Simulation summary

1. indium antimonide in Pmmn, (100)-plane biaxial strain: +1%, cell clamped out of plane: GGA-PBE mean distance to the nearest neighbour 3.074 Å, shortest distance from Sb to its first shell of neighbours 3.074 Å, longest distance from Sb to its first shell of neighbours 3.122 Å
2. IrPt2NiAl4 in Pmm2, using the IrCo2NiAl4 cell parameters: GGA-PBEsol mean distance to the nearest neighbour 2.450 Å, mean distance from the Pt site to its 8 nearest neighbours 2.532 Å
3. Ag2Cu3 in R-3m, strained +3.38% in shear between [1-100] and [0001]: r²SCAN mean distance to the nearest neighbour 2.566 Å, shortest distance from Ag to its first shell of neighbours 2.695 Å, longest distance from Ag to its first shell of neighbours 3.040 Å
4. A15 V3Ge, (001)-plane biaxial strain: -4.5%, cell clamped out of plane: r²SCAN mean distance to the nearest neighbour 2.324 Å, shortest distance from Ge to its first shell of neighbours 2.547 Å, longest distance from Ge to its first shell of neighbours 2.610 Å
5. AlGa3O6 in R3, on the lattice of Sc3AlO6: GGA-PBEsol mean distance to the nearest neighbour 1.997 Å, mean distance from the Ga site to its 6 nearest neighbours 2.090 Å
6. PbSrZr2O6 in P4/mmm, using the PbSrTi2O6 cell parameters: r²SCAN mean distance to the nearest neighbour 2.121 Å, mean distance from the Zr site to its 6 nearest neighbours 1.964 Å
7. Ti2TaMoAl12 in P4/mmm, +4.5% shear strain between [110] and [001]: r²SCAN mean distance to the nearest neighbour 2.684 Å, shortest distance from Ta to its first shell of neighbours 2.692 Å, longest distance from Ta to its first shell of neighbours 2.914 Å
8. Ta2WMo3C6 in Cm, under uniaxial strain of +4.5% in the [001] direction, other dimensions fixed: GGA-PBE mean distance to the nearest neighbour 2.142 Å, shortest distance from Mo to its first shell of neighbours 2.026 Å, longest distance from Mo to its first shell of neighbours 2.554 Å
9. WMoSi4 in P2, (001)-plane biaxial strain: +3%, cell clamped out of plane: GGA-PBEsol mean distance to the nearest neighbour 2.574 Å, shortest distance from Si to its first shell of neighbours 2.565 Å, longest distance from Si to its first shell of neighbours 2.769 Å
10. InAl3O6 in R3, using the GaAl3O6 cell parameters: GGA-PBEsol mean distance to the nearest neighbour 1.857 Å, mean distance from the In site to its 6 nearest neighbours 2.134 Å
11. YSc4N5 in Immm, +4.5% shear strain between [100] and [010]: r²SCAN mean distance to the nearest neighbour 2.256 Å, shortest distance from N to its first shell of neighbours 2.238 Å, longest distance from N to its first shell of neighbours 2.374 Å
12. TiHfPTe2, 2D form: GGA-PBE mean distance to the nearest neighbour 2.660 Å, height between the outermost atoms 6.537 Å, lattice constant a 3.731 Å, lattice constant b 6.475 Å, mean distance from the Hf site to its 6 nearest neighbours 2.723 Å
13. Ga2BiSb3Te9, 2D form: GGA-PBEsol mean distance to the nearest neighbour 2.895 Å, height between the outermost atoms 7.106 Å, lattice constant a 7.230 Å, mean distance from the Bi site to its 6 nearest neighbours 3.092 Å
14. Cd2AsBr, 2D form, uniaxial strain of +2.4% in the sheet plane, transverse to the shortest primitive vector, no Poisson relaxation: GGA-PBE mean distance to the nearest neighbour 2.669 Å, height between the outermost atoms 3.879 Å, shortest distance from Br to its first shell of neighbours 2.891 Å, longest distance from Br to its first shell of neighbours 2.951 Å
15. YHO2 in Pnma, using the ScHO2 cell parameters: GGA-PBE mean distance to the nearest neighbour 1.401 Å, mean distance from the Y site to its 6 nearest neighbours 2.188 Å
16. Ba3ZrTi2O9 in P-3m1, strained +3% in shear between [0001] and [1-100]: GGA-PBEsol mean distance to the nearest neighbour 2.149 Å, shortest distance from Ba to its first shell of neighbours 2.810 Å, longest distance from Ba to its first shell of neighbours 2.937 Å